First-principles data

Within r2SCAN, trigonal Ba-Sr-Ca-In compound BaSrCa₂In₂ in P-3m1 is found to have a modulus of rigidity of 12.2 GPa, an E of 30.4 GPa, a Poisson's coefficient ν of 0.24, a calculated density of 3.98 g cm⁻³, an incompressibility K of 16.6 GPa and a universal anisotropy index (5G_V/G_R + K_V/K_R − 6) of 0.99.